{"compound": "Li4CoO4", "space_group": "Cmcm", "system": "compare: mixture", "method": "LDA against the same mixture", "E(compound) − E(competing-phase mixture) in DFT-LDA [meV per atom]": 161}